First-principles data

* orthorhombic Mg$_{2}$ZnO$_{3}$ [Immm], +1.2% shear strain between [010] and [100]: DFT-r2SCAN strain energy 0.573 meV atom⁻¹, τ 1.624 GPa
* SrNbNO2 [I4cm], +1% uniaxial strain along [110], other dimensions held: DFT-PBEsol strain energy 1.193 meV atom⁻¹, uniaxial stress (tension positive) 2.893 GPa
* rhombohedral MgGa$_{2}$HfO$_{6}$ [R3], -2.4% uniaxial strain along [11-20]: MACE-MPA-0 (machine-learned potential) strain energy 3.902 meV atom⁻¹, uniaxial stress (tension positive) -4.704 GPa
* rock-salt tin(II) selenide [Fm-3m], -4.5% uniaxial strain along [111], other dimensions held: optPBE-vdW strain energy 13.31 meV atom⁻¹, uniaxial stress (tension positive) -3.373 GPa
* tetragonal Ba$_{10}$CaLa [I4/mmm], -1% biaxial strain in the (100) plane: MACE-MPA-0 (machine-learned potential) strain energy 0.919 meV atom⁻¹, average in-plane stress (σ$_{xx}$ + σ$_{yy}$)/2 (tensile > 0) -0.260 GPa
* gamma-GaSe [R3m], +1% uniaxial strain along [1-100]: r2SCAN+D3(BJ) strain energy 0.717 meV atom⁻¹, uniaxial stress (tension positive) 0.934 GPa
* 2H-WSe2 [P63/mmc], +4.5% biaxial strain in the (0001) plane, other dimensions held: optB88-vdW strain energy 54.35 meV atom⁻¹, average in-plane stress (σ$_{xx}$ + σ$_{yy}$)/2 (tensile > 0) 8.236 GPa
* hexagonal lithium peroxide, -0.5% uniaxial strain along [11-20]: DFT-r2SCAN strain energy 0.124 meV atom⁻¹, uniaxial stress (tension positive) -0.703 GPa
* K2TaNbO6 [Imm2], +2% biaxial strain in the (010) plane, other dimensions held: MACE-MPA-0 (machine-learned potential) strain energy 6.332 meV atom⁻¹, average in-plane stress (σ$_{xx}$ + σ$_{yy}$)/2 (tensile > 0) 3.448 GPa
* monoclinic PbSi$_{5}$ [C2/m], +2.4% biaxial strain in the (001) plane: DFT (LDA) strain energy 12.73 meV atom⁻¹, average in-plane stress (σ$_{xx}$ + σ$_{yy}$)/2 (tensile > 0) 3.708 GPa
* monoclinic K$_{2}$PbSTe [P2$_{1}$/m], +3.6% shear strain between [100] and [010]: DFT-PBEsol strain energy 0.520 meV atom⁻¹, τ 0.122 GPa
* alpha-mercuric sulfide, -1.5% biaxial strain in the (10-10) plane: MACE-MPA-0+D3(BJ) (machine-learned potential) strain energy 1.812 meV atom⁻¹, average in-plane stress (σ$_{xx}$ + σ$_{yy}$)/2 (tensile > 0) -0.835 GPa
* tetragonal Na$_{2}$TlNbO$_{4}$ [I-42m], -1% biaxial strain in the (001) plane: DFT (LDA) strain energy 0.859 meV atom⁻¹, average in-plane stress (σ$_{xx}$ + σ$_{yy}$)/2 (tensile > 0) -0.892 GPa
* orthorhombic ordered Ti$_{2}$BiSb$_{2.5}$As$_{0.5}$ [Amm2], +1.2% biaxial strain in the (010) plane: PET-OMat-S (machine-learned potential) strain energy 3.915 meV atom⁻¹, average in-plane stress (σ$_{xx}$ + σ$_{yy}$)/2 (tensile > 0) 2.172 GPa
* monoclinic CaGe$_{4}$O$_{9}$ [C2], -1% biaxial strain in the (010) plane: DFT-PBEsol strain energy 1.594 meV atom⁻¹, average in-plane stress (σ$_{xx}$ + σ$_{yy}$)/2 (tensile > 0) -2.116 GPa
* rhombohedral scandium sesquisulfide [R-3c], +1.6% biaxial strain in the (11-20) plane: DFT (LDA) strain energy 3.941 meV atom⁻¹, average in-plane stress (σ$_{xx}$ + σ$_{yy}$)/2 (tensile > 0) 1.959 GPa
* B2PAs [P-4m2], -2.4% uniaxial strain along [100]: DFT-PBEsol strain energy 8.148 meV atom⁻¹, uniaxial stress (tension positive) -8.851 GPa
* monoclinic ordered Al$_{0.6}$Ga$_{0.4}$Sb$_{0.4}$As$_{0.6}$ [Cm], -1% biaxial strain in the (001) plane: DFT-PBEsol strain energy 1.822 meV atom⁻¹, average in-plane stress (σ$_{xx}$ + σ$_{yy}$)/2 (tensile > 0) -1.178 GPa
* Mg3BN3 [P4/mmm], +2.4% uniaxial strain along [110], other dimensions held: DFT-r2SCAN strain energy 3.380 meV atom⁻¹, uniaxial stress (tension positive) 4.368 GPa
* orthorhombic ordered Hf$_{0.75}$Ti$_{0.25}$Ir [Imm2], -1.5% biaxial strain in the (100) plane: MACE-MPA-0 (machine-learned potential) strain energy 6.703 meV atom⁻¹, average in-plane stress (σ$_{xx}$ + σ$_{yy}$)/2 (tensile > 0) -3.833 GPa
* tetragonal LaNiPdAs$_{2}$ [I-4m2], +1.5% biaxial strain in the (110) plane, other dimensions held: MACE-MPA-0 (machine-learned potential) strain energy 5.074 meV atom⁻¹, average in-plane stress (σ$_{xx}$ + σ$_{yy}$)/2 (tensile > 0) 2.758 GPa
* cubic ordered Sc$_{0.75}$Al$_{0.25}$N [Pm-3m], -2.25% uniaxial strain along [001]: DFT-PBEsol strain energy 6.944 meV atom⁻¹, uniaxial stress (tension positive) -9.493 GPa
* rhombohedral GeSc$_{2}$Te$_{4}$ [R-3m], +1.5% biaxial strain in the (0001) plane, other dimensions held: rVV10 strain energy 3.765 meV atom⁻¹, average in-plane stress (σ$_{xx}$ + σ$_{yy}$)/2 (tensile > 0) 1.290 GPa
* double perovskite NaLa$_{2}$TaO$_{6}$, +0.75% shear strain between [010] and [100]: CHGNet 0.3.0 (machine-learned potential) strain energy 0.096 meV atom⁻¹, τ 0.282 GPa